{"compound": "In3P2As", "space_group": "#8", "system": "Cm-type order, 44% pairs of dissimilar atoms", "method": "GFN1-xTB (tight binding)", "E − E(Cm order, 50% unlike pairs) [meV/atom]": 2.162}
{"compound": "Nb3AsP2", "space_group": "#8", "system": "Cm-type order, 25% pairs of dissimilar atoms", "method": "PET-OMAD-S (machine-learned potential)", "E − E(Cm order, 50% unlike pairs) [meV/atom]": -1.823}
{"compound": "SnSSe", "space_group": "#12", "method": "PBE0", "remark": "doubtful: it includes the strain energy of another functional's geometry", "E − E(Cm order, 50% unlike pairs) [meV/atom]": -4.614}